Simulation summary

[PBEsol, harmonic] NbZn2 (Fd-3m), element: Zn: PBEsol rms displacement of Zn along one axis at 298 K = 0.073 Å
[PBEsol, harmonic] Ir2ZnAl (#225), element: Zn: PBEsol rms displacement of Zn along one axis at 298 K = 0.065 Å